First-principles data

gaseous Si(SH)3⁻, singlet, anion of: tris(sulfanyl)silicon by ωB97X-D3(BJ) → shortest center-to-ligand Si-S distance 2.230 Å, maximum centre-to-ligand Si–S distance 2.247 Å, smallest angle between two Si–S bonds at the same Si atom 93 °, maximum S–Si–S valence angle 102 °